Calculated properties

According to CCSD(T)//ωB97M-V, the gas-phase reaction RhF3 + NH3 → RhF2(NH2) + HF (remark: not checked against measurements; the saddle lies below the separated products; the program warned about an electronic state; the reactants first form a complex; the barrier from the reactants' complex may be much higher) has an activation enthalpy at 298 K (one step, from separated reactants) of -122.3 kJ/mol.

According to RPBE//PBE0-D3(BJ), the gas-phase reaction Al(C2H5)2Br → AlH(C2H5)Br + C2H4 (remark: the same calculation in ωB97M-V missed its lab check on main-group barriers) has an activation enthalpy at 298 K (one step) of 124.2 kJ/mol.

At the ωB97M-V//ωB97X-D3(BJ) level, the gas-phase protolysis Pt(CH3)2(cod) + HCOOH → Pt(HCOO)(CH3)(cod) + CH4 (cod: 1,5-cyclooctadiene) (remark: this method missed its lab check on activation energies) shows an activation enthalpy at 298 K (from separated reactants, singlet path) of 72.5 kJ/mol.

According to r2SCAN-D4//PBE0-D3(BJ), the gas-phase reaction SnMe(NMe2)3 + NH3 → SnMe(NH2)(NMe2)2 + HNMe2 (remark: not checked against measurements; the barrier from the reactants' complex may be much higher) has an activation enthalpy at 298 K (one step, from separated reactants) of 28.6 kJ/mol.